orthorhombic Mo2S8TaTi (#25), neutral Mo vacancy (V_{Mo}) (site 2 of 2), calculated in a cell of 24 atoms
functional: PBE+D3(BJ)
average DOS within approximately ±0.4 eV of the Fermi level: 0.536 states/eV per atom

HfZrMo4 (F-43m)
functional: DFT-LDA
average DOS within approximately ±0.4 eV of the Fermi level: 0.600 states/eV per atom

CoCuAl2 (P4/mmm), Zn substituting for Al, 1 in 16
functional: r2SCAN meta-GGA
remark: doubtful: the cells may be in different spin or electronic states, so their differences needn't come from the stated change
average DOS within approximately ±0.4 eV of the Fermi level: 0.304 states/eV per atom
near-EF spin polarization: 2.54 %
total spin magnetic moment of the cell: 4.628 Bohr magnetons
highest spin magnetic moment among all atomic sites: 0.725 Bohr magnetons

hexagonal CN2TiW2 (#187), neutral W on the Ti site (W_{Ti}), calculated in a cell of 24 atoms
functional: r2SCAN meta-GGA
average DOS within approximately ±0.4 eV of the Fermi level: 0.134 states/eV per atom

hexagonal MoNbS8W2 (#187)
functional: optB86b-vdW
remark: doubtful
average DOS within approximately ±0.4 eV of the Fermi level: 0.189 states/eV per atom

hexagonal Hg6ScZr (#187)
functional: r2SCAN+D3(BJ)
average DOS within approximately ±0.4 eV of the Fermi level: 0.511 states/eV per atom

rhombohedral As2CaHf (#166), neutral O interstitial (O_{i}), biaxial ε∥ = -0.5% in (0001) ({111} in cubic indices), 28 atoms/cell
functional: TPSS
average DOS within approximately ±0.4 eV of the Fermi level: 0.181 states/eV per atom

monoclinic tetratantalum hafnium pentacarbide (#12), neutral O interstitial (O_{i}), calculated in a cell of 30 atoms
functional: DFT (PBE)
average DOS within approximately ±0.4 eV of the Fermi level: 0.267 states/eV per atom

tetragonal Al12Hf3Sc (#99), neutral Sc on the Hf site (Sc_{Hf}) (site 2 of 3), calculated in a cell of 32 atoms
functional: r2SCAN meta-GGA
average DOS within approximately ±0.4 eV of the Fermi level: 0.257 states/eV per atom

Ge3C2 (Cm)
functional: r2SCAN meta-GGA
average DOS within approximately ±0.4 eV of the Fermi level: 0.189 states/eV per atom

rhombohedral GeSi3Sn (#160)
functional: DFT (PBEsol)
remark: doubtful: it relaxed to a cell whose proportions differ from the given one's by over 8%
average DOS within approximately ±0.4 eV of the Fermi level: 0.070 states/eV per atom

HfNbCN (R3m), neutral Nb vacancy, 28-atom cell
functional: LAK
average DOS within approximately ±0.4 eV of the Fermi level: 0.238 states/eV per atom

trigonal AuCuInSn (#156)
functional: DFT-LDA
average DOS within approximately ±0.4 eV of the Fermi level: 0.343 states/eV per atom

rock-salt scandium monosulfide (#225), Br incorporated on the S sublattice (Br_{S}), on 1 of 16 sublattice sites
functional: DFT (PBEsol)
average DOS within approximately ±0.4 eV of the Fermi level: 0.527 states/eV per atom

hexagonal MoS4V (#187), Br incorporated on the S sublattice (Br_{S}) (next to 3 V), on 1 of 16 sublattice sites
functional: DFT-LDA
average DOS within approximately ±0.4 eV of the Fermi level: 0.309 states/eV per atom
total spin magnetic moment of the cell: 0.001 Bohr magnetons
highest spin magnetic moment among all atomic sites: 0.001 Bohr magnetons

4Hc-tantalum diselenide, P incorporated on the Se sublattice (P_{Se}) (site 2 of 4), on 1 of 24 sublattice sites
functional: rev-vdW-DF2
average DOS within approximately ±0.4 eV of the Fermi level: 0.647 states/eV per atom